Computed values

Task: estimate the r2SCAN + spin-orbit coupling result for URh2O6 (P4_2/mnm) (remark: The undoped crystal's own electrons and holes change the coefficient by 10 μV/K or more up to 10¹⁹ per cm³ at 600 K and up to 10²⁰ at 900 K, and the second set's often at heavier doping and lower temperature too. Those values hang on the gap, and on giving electrons and holes the same relaxation time. r2SCAN usually makes a gap too narrow. HSE06 gives these bands a gap of 1.95 eV).
Answer: undoped Seebeck coefficient with scattering by density of states (300 K) 850 μV/K, undoped Seebeck coefficient with scattering by density of states (600 K) 461 μV/K and undoped Seebeck coefficient with scattering by density of states (900 K) 339 μV/K

Q: What does HSE06 + spin-orbit coupling give for electron carriers in BiLuO2 (R-3m)?
A: The Seebeck coefficient at 900 K (doping 1e+18 per cm³) is -2 μV/K, the Seebeck coefficient at 900 K (doping 1e+19 per cm³) is -2 μV/K, the Seebeck coefficient at 900 K (doping 1e+20 per cm³) is -2 μV/K and the Seebeck coefficient at 900 K (doping 1e+21 per cm³) is -1 μV/K.

Q: What does DFT (r2SCAN) give for Cr3ScMg2Se8 (R-3m) (at T = 600 K)?
A: The lattice thermal conductivity (a) is 4.3 W/(m K), the lattice thermal conductivity (b) is 4.3 W/(m K) and the lattice thermal conductivity (c) is 4.6 W/(m K).

Task: estimate the r2SCAN+U+rVV10 result for MnSe2I12 (C2/m).
Answer: sizes of spin moments (with spin-orbit coupling, Mn) 4.47 μB and net spin moment (with spin-orbit coupling) 4.23 μB per formula unit